Computed values

hybrid DFT (HSE06) run on MnP-type nickel monosilicide, uniaxial strain ε = -3% along [001] finished: theoretical band gap = 0.00 eV; vs experimental value: unstrained NiSi (Pnma): band gap = 0 eV (metallic, no gap)
DFT (r2SCAN) run on monoclinic WPb2CaO6 [C2/m] finished: formation energy = -2.17 eV/atom
DFT (PBEsol) run on tetragonal NiSrSi [P4/nmm], biaxially strained by +0.5% in the (001) plane (remark: without LO-TO splitting) finished: highest phonon wavenumber at q = 0 (without LO–TO splitting) = 357 cm⁻¹
hybrid DFT (HSE06) run on layered α-lithium aluminum oxide finished: theoretical band gap = 8.47 eV
SevenNet-0 (machine-learned potential) run on CaHgIn2F10 [P-1] finished: G_VRH = 11.74 GPa, E_VRH = 29.85 GPa, ν_VRH = 0.271, longitudinal sound velocity vl (polycrystalline) = 2.841 km/s, isotropic aggregate VS = 1.592 km/s, elastic-constant Debye temperature TD = 205.6 K
DFT (r2SCAN) run on cubic RhAgCs2F6 [Fm-3m] (remark: doubtful) finished: mh* (harmonic average over directions) = 6.966 m0
HISS run on cubic AgPd2As [Fm-3m] (remark: without LO-TO splitting) finished: highest phonon wavenumber at q = 0 (without LO–TO splitting) = 177 cm⁻¹
DFT (r2SCAN) run on orthorhombic Al3Fe2Mn [Cmmm] finished: atomic volume = 15.5 A^3/atom